Calculated properties

With MS0, we obtain for a neutral arsenic-on-phosphorus antisite defect (next to 3 As, 2 Nb and 1 Ta) in Ta<sub>2</sub>Nb<sub>2</sub>As<sub>5</sub>P<sub>3</sub> [Cm] (vs. pure elements, 36 atoms/cell) (remark: doubtful: it includes the strain energy of another functional's geometry) a formation enthalpy of 0.14 eV.